- BaAsS3 in P21/c, monoclinic: r²SCAN+rVV10 density 4.01 g/cm³, cohesive energy 4.04 eV/atom
- Sc2MgCaO5 in Cmcm, orthorhombic: DFT (r2SCAN) density 3.80 g/cm³, cohesive energy 6.40 eV/atom
- Ga2Ni2Ge in P-3m1, trigonal: DFT (r2SCAN) density 8.00 g/cm³, energy above competing phases 52 meV/atom, cohesive energy 4.06 eV/atom, states at Fermi level 0.28 per eV per atom
- Fe4RuSi5 in P4/mmm: DFT (r2SCAN) density 7.25 g/cm³, cohesive energy 5.14 eV/atom, states at Fermi level 0.16 per eV per atom
- BeEuAsF in R-3m, rhombohedral: DFT (r2SCAN) density 5.99 g/cm³, energy above competing phases 43 meV/atom, cohesive energy 4.42 eV/atom
- ScCaGe2 in P21/m, monoclinic: DFT (PBEsol) density 4.55 g/cm³, states at Fermi level 0.55 per eV per atom
- Cu2CeO3 in P63cm, hexagonal: DFT (r2SCAN) density 5.49 g/cm³, energy above competing phases 161 meV/atom, cohesive energy 5.34 eV/atom
- OsLaGe in P4/nmm, tetragonal: DFT (r2SCAN) density 9.95 g/cm³, energy above competing phases 83 meV/atom, cohesive energy 5.86 eV/atom, states at Fermi level 0.80 per eV per atom